Calculated properties

With PET-MAD-S 1.6 (machine-learned potential), we obtain for CaTiMoO6 (space group P312) (uniaxial strain ε = +1% along [0001]) an E(ε) − E(0) of 0.354 meV/atom and a longitudinal stress in uniaxial tension (+) or compression (−) of 0.882 GPa. With PET-MAD-S 1.6 (machine-learned potential), we obtain for CaGe2 (space group P63mc) (+3% biaxial strain in the (0001) plane) an E(ε) − E(0) of 15.24 meV/atom and an average of the two in-plane principal stresses (tension taken as positive) of 3.344 GPa. With PET-OMat-S (machine-learned potential), we obtain for FeCo2Pt (space group Pmm2) (+2.4% uniaxial strain along [010]) an E(ε) − E(0) of 5.686 meV/atom and a longitudinal stress in uniaxial tension (+) or compression (−) of 6.025 GPa. Calculations on WMoN2 (space group Pmm2) (+4.5% isotropic strain within the (010) plane) with DFT-PBEsol (remark: doubtful: it includes the strain energy of another functional's geometry) yield an E(ε) − E(0) of 111.5 meV/atom. With PET-MAD-S 1.6 (machine-learned potential), we obtain for orthorhombic tridymite (silica) (space group C2221) (-2.4% isotropic strain within the (001) plane) an E(ε) − E(0) of 4.500 meV/atom and an average of the two in-plane principal stresses (tension taken as positive) of -1.855 GPa. Calculations on Ga2AlSb3 (space group P3m1) (+1% isotropic strain within the (10-10) plane) with DFT-r2SCAN yield an E(ε) − E(0) of 2.122 meV/atom and an average of the two in-plane principal stresses (tension taken as positive) of 1.154 GPa. With DFT-PBEsol, we obtain for Cs6OBr4 (space group R-3c) (-0.75% isotropic strain within the (10-10) plane) an E(ε) − E(0) of 0.414 meV/atom and an average of the two in-plane principal stresses (tension taken as positive) of -0.183 GPa. Calculations on NbTi3O8 (space group Immm) (-1% biaxial strain in the (001) plane) with PET-OMat-S (machine-learned potential) yield an E(ε) − E(0) of 3.730 meV/atom and an average of the two in-plane principal stresses (tension taken as positive) of -5.589 GPa.